First-principles data

PBEsol run on Sc3Sb2Se [P-3m1] finished: elastic stiffness constant C33 = 117.7 GPa, elastic stiffness constant C44 = 63.74 GPa, polarization-averaged intraband plasma energy = 3.415 eV, in-plane Drude plasma frequency = 3.768 eV, Drude plasma frequency for light polarized along c = 2.569 eV, mean ρ_0 × λ over crystal directions = 23.85 10⁻¹⁶ Ω m²
r2SCAN run on AgLaSn [I4/mmm] finished: formation energy from the elements = -0.54 eV per atom
rMGGAC run on CsAlSi [P63/mmc] (remark: doubtful) finished: harmonic mean of the directional hole effective masses = 0.293 m0
HISS run on Cd2MnTe3 [P63mc] (remark: not the ground state) finished: net magnetization = 0.83 Bohr magnetons per atom
LDA run on 2H-tantalum(IV) selenide [P63/mmc] finished: density of electronic states g(E) within roughly 0.2 eV on either side of the Fermi level = 0.837 states/eV per atom
LDA run on InGaS2Te [Cc] finished: calculated bandgap = 1.50 eV
HSEsol run on BaCo2Ge2 [I4/mmm] finished: calculated bandgap = 0.00 eV
r2SCAN run on BaSrCu2Sb2 [Imm2] finished: mass per unit volume = 5.944 g/cm^3, mean NN distance = 2.905 angstrom, a-axis lattice constant = 4.554 angstrom, cell length b = 18.52 angstrom, lattice parameter c = 7.890 angstrom, average nearest-neighbor distance around Ba (CN = 12) = 3.512 angstrom
RS-DDH run on MgCd3Te4 [P3m1] finished: calculated lowest direct bandgap = 1.913 eV
DD-r²SCANH run on Sc2Hf2O7 [C2/m], constrained to the In2Hf2O7 lattice finished: calculated lowest direct bandgap = 7.279 eV
HSE06 run on Zn5S4Te [I-4m2] finished: calculated bandgap = 1.96 eV
r²SCAN+D3(BJ)-ATM run on HfNbV4 [F-43m] finished: volume = 15.4 Å³ per atom
PBEsol run on Ta2InAl [I-4m2], constrained to the Zr2InAl lattice finished: density of electronic states g(E) within roughly 0.2 eV on either side of the Fermi level = 0.789 states/eV per atom, ⟨v_F⟩ = 3.664 10⁵ m/s, polarization-averaged intraband plasma energy = 3.984 eV, in-plane Drude plasma frequency = 3.290 eV, Drude plasma frequency for light polarized along c = 5.096 eV, mean ρ_0 × λ over crystal directions = 12.86 10⁻¹⁶ Ω m²
PBEsol+DMFT run on ZrMoGe2Sb2 [P4mm] finished: largest lasting magnetic moment of any d shell in the paramagnetic regime = 0.159 μB, largest instantaneous d-shell moment m_inst = 1.746 μB, quasiparticle mass enhancement factor m*/m_b = 1.064
r2SCAN run on In3Ga2P2Sb3 [R3m], uniaxial strain ∥ [0001]: +0.5% finished: energy difference ΔE with respect to the unstrained lattice = 0.224 meV per atom, uniaxial normal stress (compression negative) = 0.492 GPa
PBEsol run on YVSe4 [I41/amd] (remark: without LO-TO splitting) finished: highest optical phonon frequency at Γ = 394 cm⁻¹
PET-OMAD-S+D3(BJ) (machine-learned potential) run on YAgS2 [P-3m1] (remark: without LO-TO splitting) finished: highest optical phonon frequency at Γ = 289 cm⁻¹
PBEsol run on SnPtS4 [P2/m] finished: calculated bandgap = 0.00 eV
r2SCAN run on In4PBiSb2 [Amm2] finished: formation energy from the elements = -0.18 eV per atom
r2SCAN run on YRu2Ga2B [P4/mmm] finished: density of electronic states g(E) within roughly 0.2 eV on either side of the Fermi level = 0.302 states/eV per atom, polarization-averaged intraband plasma energy = 3.352 eV, in-plane Drude plasma frequency = 3.330 eV, Drude plasma frequency for light polarized along c = 3.396 eV, mean ρ_0 × λ over crystal directions = 23.11 10⁻¹⁶ Ω m², in-plane ρλ product = 21.36 10⁻¹⁶ Ω m²
PBEsol run on HfAlSe [P4/nmm] finished: density of electronic states g(E) within roughly 0.2 eV on either side of the Fermi level = 0.424 states/eV per atom
B3PW91 run on MgHg3S2Te2 [R3m], under biaxial strain of +1% in the (0001) plane finished: calculated lowest direct bandgap = 0.289 eV
PBEsol run on LiIrTe2 [P63/mmc] finished: calculated bandgap = 0.27 eV
N12-SX run on Na3HF2 [Immm], uniaxial strain ∥ [001]: +0.8% finished: calculated lowest direct bandgap = 6.981 eV